First-principles data

RS-DDH run on Al₈P₇As (Fmm2) finished: computed electronic band gap = 2.17 eV
HSE06+BSE run on Gd₂TaNbO₈ (P2) (remark: doubtful) finished: binding energy E_bind of the lowest momentum-direct exciton = 1.141 eV
MACE-MPA-0 (machine-learned potential) run on MnFeCo₂Ni₄ (Pmm2), (001) in-plane biaxial strain of -4.5% finished: strain energy per atom = 44.91 meV per atom, average in-plane normal stress (+ tensile, − compressive) = -15.57 GPa
optB86b-vdW run on Nb₂Co₃Al (P4/mmm), (110)-plane biaxial strain: +4.5%, cell clamped out of plane finished: N(E) within ~0.2 eV of EF = 0.985 states/eV per atom
hybrid DFT (HSE06) run on SmPt₂Zn₂ (P4/mmm), (110)-plane biaxial strain: +1.6%, cell clamped out of plane finished: N(E) within ~0.2 eV of EF = 0.712 states/eV per atom, spin polarization near EF = 56.70 %
DFT (PBEsol) run on CoAl₂SO₈ (Cmmm), (001) in-plane biaxial strain of -0.8% finished: computed electronic band gap = 0.00 eV
hybrid DFT (HSE06) run on Rb₂LiNiF₆ (Fm-3m), alternating spin-up and spin-down (001) planes (remark: doubtful: the cells may differ in a second way, such as a distortion that only some of them made, so their differences needn't come from the stated change) finished: computed electronic band gap = 2.57 eV
DFT (r2SCAN) run on Pd8Ag3 (C2/m), on the lattice of Pd8Cu3 finished: avg. NN distance rNN = 2.692 angstrom, average Ag-site bond length (12 nearest neighbors) = 2.716 angstrom
DFT (PBEsol) run on BaCuBi (P63/mmc) finished: C44 = 27.39 GPa, ν_VRH = 0.245, longitudinal acoustic velocity (polycrystalline average) = 3.236 km/s, S-wave velocity of the polycrystalline material = 1.882 km/s, Debye temperature derived from elastic moduli = 200.8 K
DFT (LDA) run on FeRh₂S₄ (P-1), +2% [001] uniaxial strain finished: net magnetic moment μ = 0.00 Bohr magnetons per atom
GW (G0W0@r2SCAN) run on C₄H₂₀B₄Cl₂N₂O₆ (P-1), +2.4% [010] uniaxial strain finished: computed electronic band gap = 7.16 eV
DFT (PBEsol) run on HfZr3SiO10 (R3m) finished: atomic volume = 10.2 A^3/atom